First-principles data

With r²SCAN, we obtain for USn (R-3m) a density of states within about 0.2 eV of the Fermi level of 1.292 states/eV per atom, a mean Fermi velocity of 3.250 10⁵ m/s, a spin polarisation near the Fermi level of 63.19 % and a largest spin moment on one atom of 2.032 μB.
Calculations on Sn$_{4}$HgSeTe$_{4}$ (I4mm) (+4.5% shear strain between [110] and [001]) with GGA-PBEsol yield a density of states within about 0.2 eV of the Fermi level of 0.292 states/eV per atom, an energy relative to the unstrained cell of 0.238 meV/atom and a shear stress of 0.254 GPa.